Simulation summary

Calculations on the reaction 1/2 [RuF5]2(g) + 5/4 [AlH(CH3)2]2(g) → Ru(s) + 5/2 Al(CH3)2F(g) + 5/2 HF(g) with ωB97M(2) with measured sublimation enthalpies (remark: the same calculation in ωB97M-V missed its lab check) yield a 298 K reaction enthalpy of -7.34 eV.

Calculations on a Ga atom (bonded to 4 O; 3.82 Å from the defect) at interstitial H (charge -1; as a hydroxyl; nearest metals Zn at 2.3 Å, In at 2.5 Å, Ga at 2.6 Å, In at 2.8 Å and In at 3.4 Å) in a-In–Ga–Zn–O with cation ratio In:Ga:Zn = 3:2:1 with r2SCAN (remark: not checked against measurements; a learned potential made the glass; it may ionize in a larger cell; metals trap two of the electrons, and in HSE06 such forms are almost never as stable as charge +1; without the cell's charged background, about 0.2 eV higher per unit of positive charge; with the core hole its sign may differ) yield an initial-state Ga 1s core-level shift (CLS) from the mean Ga binding energy in the defect-free film of 0.05 eV and a Ga 1s binding energy shift without final-state effects, relative to the same atom in the absence of the defect of 0.07 eV.

With r2SCAN, we obtain for an In atom (bonded to 5 O; to 6 O without the defect; 2.56 Å from the defect) at an O vacancy (charge +2; the missing O was bonded to 2 In and 2 Zn; nearest metals In at 2.2 Å, Zn at 2.3 Å, Zn at 2.4 Å, In at 2.6 Å and Zn at 3.4 Å) in amorphous In-Zn oxide (In:Zn = 1:2) (remark: such values missed their lab check, which had only other elements; a learned potential made the glass; includes a lasting rearrangement of the glass) a quadrupole coupling constant C_Q of ¹¹⁵In of -219 MHz and an EFG tensor asymmetry of 0.85.

Calculations on CH2CHCHC* on Co/Si-terminated CoSi(100) with RPBE//rev-vdW-DF2 (remark: the same calculation in rev-vdW-DF2 missed its lab check) yield an energy of formation from CH4(g) and H2(g) of 5.73 eV.

With ωB97M-V/C-PCM//B3LYP-D4, we obtain for the aqueous cleavage of the Si-O bond of Si(OH)3-OGe(OH)3 (a cluster model of SiGe's oxide) by water (helped by H3PO4) (plus 3 explicit H2O, etchant conc. 1 M, proceeding associatively) (remark: this method missed its lab check; in ωB97M-V/SMD it lies below a neighboring minimum, so is no barrier from that side) a Gibbs free energy change at 25 °C from the separated reactants to transition state 1 (Si-O bond-forming step) of 53.2 kJ/mol.

With DD-PBE0 on r²SCAN+rVV10 geometries, we obtain for TiO2 (anatase) (C2/m phase, (101) film, biaxial strain of +3%) (remark: not checked against measurements) a calculated electronic band gap of 3.54 eV.

Calculations on a C atom (in C12H33N4Zr; bonded to 2 H, N and C; C-N 1.48 Å, C-C 1.51 Å) of reacted Zr(NEtMe)4 (turned into C12H33N4Zr (with H from the slab, on O)) on α-quartz SiO2(0001) surface at a geminal hydroxyl coverage of 9.7 nm⁻² (adsorbed at an areal density of 0.70/nm²) with PBEsol ΔSCF on r²SCAN+rVV10 geometries (remark: its lab check passed, but had no case like this; other products may be lower) yield a C 1s binding energy (referenced to the vacuum level of the adsorbate-free surface, calibrated to one measured line) of 291.50 eV.

With r2SCAN, we obtain for the 14 Ga atoms in a-In–Ga–Zn–O with cation ratio In:Ga:Zn = 2:1:2 (melt-quench model no. 2, without defects) (remark: such values missed their lab check; a learned potential made the glass) an overall mean magnitude of the ⁷¹Ga NMR quadrupolar coupling C_Q of 17.2 MHz, a mean gallium-71 quadrupolar coupling magnitude C_Q for the 7 atoms with 4 oxygen nearest neighbours of 15.5 MHz and a mean gallium-71 quadrupolar coupling magnitude C_Q for the 7 atoms with 5 oxygen nearest neighbours of 18.9 MHz.

With LDA, we obtain for La-doped wurtzite ZnO with La on 4.17% of cation sites and charge-compensating vacancies on 2.08% of cation sites (0 GPa, Zn45La2O48 quasirandom supercell, single configuration) (remark: the same calculation in r2SCAN+rVV10 missed its lab check) an ε_∞,⊥ of 4.84 and an ion-clamped dielectric constant parallel to c of 4.94.

Calculations on gaseous Cu(nacnac) (nacnac: N,N'-dimethyl-2,4-pentanediiminato) with ωB97M-V//PBE0-D3(BJ) yield a spin multiplicity 2S+1 of the electronic ground state of 1.

With HSE06, we obtain for Li on Hf's site in HfO2 [Pca21] (remark: this charge state isn't settled) a nearest-neighbour Li–O distance, charge state +3 of 1.79 Å and a Li off-site displacement, q = +3 of 0.62 Å.

With PBEsol, we obtain for silicon [Fd-3m] (shear plane (001), shear direction [100], remaining stresses zero) (remark: not checked against measurements; in r2SCAN an instability sets in before the peak) a shear strain (engineering) at peak stress of 22.3 %.